Formula  Method  Remark  log10 of the bimolecular rate constant in cm³/(molecule·s) at 100 °C (high-pressure limit)  log10 of the bimolecular rate constant in cm³/(molecule·s) at 200 °C (high-pressure limit)  log10 of the bimolecular rate constant in cm³/(molecule·s) at 300 °C (high-pressure limit)  log10 of the bimolecular rate constant in cm³/(molecule·s) at 400 °C (high-pressure limit)
the gas-phase ligand exchange SiH(N(CH3)2)3 + SiH2Cl2 → SiCl(N(CH3)2)3 + SiH3Cl  transition-state theory with Eckart tunneling on PW6B95-D3(BJ)//ωB97X-D3(BJ)  not checked against measurements; part of the path wasn't followed, so the barrier may be higher  -31.4  -28.0  -25.8  -24.2
gas-phase abstraction reaction between Rh(EtCp)(CO)2 and OH yielding Rh(cyclo[C(CH₂CH₂)CHCHCHCH])(CO)₂ plus H₂O  transition-state theory with Eckart tunneling on PW6B95-D3(BJ)//ωB97X-D3(BJ)  not checked against measurements  -12.1  -12.4  -12.6  -12.6
oxidative addition reaction RuCl₂(CO)₂ + N₂H₄ → Ru(NH₂)₂Cl₂(CO)₂ in the gas phase  transition-state theory with Eckart tunneling on PW6B95-D3(BJ)//ωB97X-D3(BJ)  the same calculation in ωB97M-V missed its lab check on rates; spin-contaminated; may be far slower at low pressure; the pair may be trapped as a complex  -19.8  -18.7  -17.9  -17.3